First-principles data

Compound & Case & Functional & Remark & Result \\
\hline
W-doped Σ9 (221)[1-10] symmetric tilt grain boundary in bcc Mo & replacing molybdenum 3.3 Å from the grain-boundary plane, one solute atom for every 0.89 nm² & DFT-r2SCAN & this method missed its lab check & impurity segregation energy with respect to the substitutional position in bulk Mo (negative = attractive) 0.04 eV \\
CH3CHCHC adsorbed on the Ru (0001) facet & - & r2SCAN+rVV10//rev-vdW-DF2 & the same calculation in rev-vdW-DF2 missed its lab check & formation energy ΔE_f with respect to gaseous CH4 and H2 2.90 eV \\
the CsCl-type RhAl(110) / 7 atomic planes of Ti-terminated rock-salt TiN(111) / CsCl-type RhAl(110) junction & listed from the bottom up, matched at 6:10:6 surface cells, strained by up to 1.7%, each crystal's close-packed rows turned from the last one's by 19° then 19° & DFT-PBEsol & the same calculation in r2SCAN missed its lab check; an idealized interface & work of adhesion, TiN and upper RhAl 4.00 J/m^2 \\
gas-phase reaction MoO2Br2 + Si(OCH3)(OSiH3)3 → MoO2(OSi(OSiH3)3)Br + CH3Br & second reactant: a molecular model of a methoxy group; surface modeled: silica & r2SCAN-D4//ωB97X-D3(BJ) & not checked against measurements & enthalpic barrier at 298 K from infinitely separated reactants along the singlet reaction path 173.8 kJ/mol \\